CsAlBiH (space group P3m1, #156) | GW (G0W0@HSE06) | theoretical band gap E_g 1.47 eV